Q: What does r²SCAN ΔSCF give for a metal with a share of the trapped electrons at interstitial H (charge -1; with two electrons trapped on metals) in low-density non-crystalline InGaZnO4 (mass density 5.53 g/cm³) (remark: not checked against measurements; a learned potential made the glass; some sites may ionize in a larger cell; some sites aren't minima in HSE06; most sites include a lasting rearrangement of the glass; most sites are probably less stable than at charge +1)?
A: The 1σ scatter in ΔEB(In 3d) over 38 sites where the atom is In is 0.27 eV.

Q: What does LAK ΔSCF on r²SCAN geometries give for the metal atom (of those within 4 Å) whose 1s level changes most at an O vacancy (charge +2) in amorphous In-Ga-Zn-O (In:Ga:Zn = 1:1:2) (remark: not checked against measurements; a learned potential made the glass; most sites include a lasting rearrangement of the glass)?
A: The 1σ scatter in ΔEB(In 3d) over 6 sites where the atom is In is 0.40 eV.

Q: What does HSE06 ΔSCF on r²SCAN geometries give for a metal with a share of the trapped electrons at interstitial H (charge -1; with two electrons trapped on metals) in amorphous InGaO_x (In/Ga = 2/1) (remark: not checked against measurements; a learned potential made the glass; some sites may ionize in a larger cell; some sites aren't minima in HSE06; some sites include a lasting rearrangement of the glass; most sites are probably less stable than at charge +1)?
A: The 1σ scatter in ΔEB(In 3d) over 11 sites where the atom is In is 0.31 eV.

Q: What does LAK ΔSCF on r²SCAN geometries give for the nearest metal to an H on metal at interstitial H (charge -1) in amorphous InZnO_x (In/Zn = 1/1) (remark: not checked against measurements; a learned potential made the glass; some sites include a lasting rearrangement of the glass; most sites probably have a lower form)?
A: The 1σ scatter in ΔEB(In 3d) over 6 sites where the atom is In is 0.36 eV.

Q: What does HSE06 ΔSCF on r²SCAN geometries give for the nearest metal to an H on metal at interstitial H (charge -1) in amorphous In2O3 (remark: not checked against measurements; a learned potential made the glass; some sites include a lasting rearrangement of the glass; most sites probably have a lower form)?
A: The 1σ scatter in ΔEB(In 3d) over 16 sites where the atom is In is 0.20 eV.

Q: What does LAK ΔSCF on r²SCAN geometries give for a metal with a share of the trapped electrons at interstitial H (charge -1; with two electrons trapped on metals) in amorphous In-Ga-Zn-O (In:Ga:Zn = 2:1:3) (remark: not checked against measurements; a learned potential made the glass; some sites may ionize in a larger cell; most sites include a lasting rearrangement of the glass; most sites are probably less stable than at charge +1)?
A: The 1σ scatter in ΔEB(In 3d) over 6 sites where the atom is In is 0.33 eV.

Task: estimate the HSE06 ΔSCF on r²SCAN geometries result for a metal with a share of the trapped electrons at interstitial H (charge -1; with two electrons trapped on metals) in amorphous InGaO_x (In/Ga = 1/1) (remark: not checked against measurements; a learned potential made the glass; some sites may ionize in a larger cell; some sites aren't minima in HSE06; most sites include a lasting rearrangement of the glass; most sites are probably less stable than at charge +1).
Answer: 1σ scatter in ΔEB(In 3d) over 23 sites where the atom is In 0.21 eV

Q: What does LAK ΔSCF on r²SCAN geometries give for the metal atom (of those within 4 Å) whose 1s level changes most at interstitial H (charge +1) in amorphous InGaO_x (In/Ga = 3/1) (remark: not checked against measurements; a learned potential made the glass; some sites include a lasting rearrangement of the glass)?
A: The 1σ scatter in ΔEB(In 3d) over 12 sites where the atom is In is 0.33 eV.

Q: What does LAK ΔSCF on r²SCAN geometries give for the nearest metal to an H on metal at interstitial H (charge -1) in amorphous In-Ga-Zn-O (In:Ga:Zn = 4:2:3) (remark: not checked against measurements; a learned potential made the glass; some sites include a lasting rearrangement of the glass; most sites probably have a lower form)?
A: The 1σ scatter in ΔEB(In 3d) over 14 sites where the atom is In is 0.21 eV and the 1σ scatter in ΔEB(Zn 2p) over 7 sites where the atom is Zn is 0.19 eV.

Q: What does r²SCAN ΔSCF give for the metal atom (of those within 4 Å) whose 1s level changes most at interstitial H (charge +1) in amorphous In-Ga-Zn-O (In:Ga:Zn = 4:1:1) (remark: not checked against measurements; a learned potential made the glass; some sites aren't minima in HSE06; some sites include a lasting rearrangement of the glass)?
A: The 1σ scatter in ΔEB(In 3d) over 13 sites where the atom is In is 0.27 eV.

Task: estimate the r²SCAN ΔSCF result for the nearest metal to an H on metal at an O vacancy holding one H (charge +1) in amorphous In-Ga-Zn-O (In:Ga:Zn = 3:2:1) (remark: not checked against measurements; a learned potential made the glass; some sites include a lasting rearrangement of the glass).
Answer: 1σ scatter in ΔEB(In 3d) over 5 sites where the atom is In 0.35 eV

Task: estimate the HSE06 ΔSCF on r²SCAN geometries result for a metal with a share of the trapped electrons at interstitial H (charge -1; with two electrons trapped on metals) in amorphous In-Ga-Zn oxide (In:Ga:Zn = 1:4:1) (remark: not checked against measurements; a learned potential made the glass; some sites may ionize in a larger cell; most sites include a lasting rearrangement of the glass; most sites are probably less stable than at charge +1).
Answer: 1σ scatter in ΔEB(In 3d) over 9 sites where the atom is In 0.32 eV

Task: estimate the r²SCAN ΔSCF result for the nearest metal to an H on metal at interstitial H (charge -1) in amorphous In-Ga-Zn-O (In:Ga:Zn = 2:1:2) (remark: not checked against measurements; a learned potential made the glass; some sites aren't minima in HSE06; some sites include a lasting rearrangement of the glass; most sites probably have a lower form).
Answer: 1σ scatter in ΔEB(In 3d) over 4 sites where the atom is In 0.25 eV

Task: estimate the HSE06 ΔSCF on r²SCAN geometries result for the nearest metal to an H on metal at an O vacancy holding one H (charge +1) in amorphous InZnO_x (In/Zn = 5/1) (remark: not checked against measurements; a learned potential made the glass).
Answer: 1σ scatter in ΔEB(In 3d) over 4 sites where the atom is In 0.34 eV

Q: What does r²SCAN ΔSCF give for a metal with a share of the trapped electrons at an O vacancy holding one H (charge -1; with two electrons trapped on metals) in amorphous InZnO_x (In/Zn = 1/2) (remark: not checked against measurements; a learned potential made the glass; most sites may ionize in a larger cell; most sites are probably less stable than at charge +1)?
A: The 1σ scatter in ΔEB(In 3d) over 7 sites where the atom is In is 0.21 eV.

Task: estimate the HSE06 ΔSCF on r²SCAN geometries result for a metal with a share of the trapped electrons at interstitial H (charge -1; with two electrons trapped on metals) in amorphous In-Ga-Zn oxide (In:Ga:Zn = 5:1:6) (remark: not checked against measurements; a learned potential made the glass; most sites may ionize in a larger cell; some sites aren't minima in HSE06; most sites include a lasting rearrangement of the glass; most sites are probably less stable than at charge +1).
Answer: 1σ scatter in ΔEB(In 3d) over 17 sites where the atom is In 0.20 eV and 1σ scatter in ΔEB(Zn 2p) over 7 sites where the atom is Zn 0.32 eV

Q: What does HSE06 ΔSCF on r²SCAN geometries give for the metal atom (of those within 4 Å) whose 1s level changes most at an O vacancy (charge +2) in amorphous In-Ga-Zn-O (In:Ga:Zn = 1:1:4) (remark: not checked against measurements; a learned potential made the glass; some sites include a lasting rearrangement of the glass)?
A: The 1σ scatter in ΔEB(In 3d) over 4 sites where the atom is In is 0.12 eV and the 1σ scatter in ΔEB(Zn 2p) over 11 sites where the atom is Zn is 0.37 eV.

Q: What does r²SCAN ΔSCF give for the nearest metal to an H on metal at an O vacancy holding one H (charge +1) in amorphous In-Ga-Zn oxide (In:Ga:Zn = 10:1:1) (remark: not checked against measurements; a learned potential made the glass)?
A: The 1σ scatter in ΔEB(In 3d) over 11 sites where the atom is In is 0.18 eV.

Task: estimate the r²SCAN ΔSCF result for the nearest metal to an H on metal at an O vacancy holding one H (charge +1) in amorphous In-Ga-Zn oxide (In:Ga:Zn = 3:1:1) (remark: not checked against measurements; a learned potential made the glass; some sites include a lasting rearrangement of the glass).
Answer: 1σ scatter in ΔEB(In 3d) over 5 sites where the atom is In 0.17 eV

Task: estimate the LAK ΔSCF on r²SCAN geometries result for the nearest metal to an H on metal at interstitial H (charge -1) in amorphous InZnO_x (In/Zn = 2/1) (remark: not checked against measurements; a learned potential made the glass; some sites aren't minima in HSE06; most sites probably have a lower form).
Answer: 1σ scatter in ΔEB(In 3d) over 4 sites where the atom is In 0.18 eV